- CaPd [Cmcm, No. 63]: DFT (r2SCAN) density 5.25 g/cm³, cohesive energy 3.77 eV/atom, states at Fermi level 0.299 per eV per atom
- CsZnPO4 (cesium zinc phosphate) [Pnma, No. 62]: r²SCAN+rVV10 density 4.26 g/cm³, energy above competing phases 15 meV/atom, cohesive energy 4.83 eV/atom
- KNdPdO3 [C2/m]: hybrid DFT (HSE06) density 5.97 g/cm³, energy above competing phases -27 meV/atom
- Ti3VC4 [Cmmm, No. 65]: DFT (r2SCAN) density 5.14 g/cm³, energy above competing phases 14 meV/atom, cohesive energy 7.01 eV/atom, states at Fermi level 0.29 per eV per atom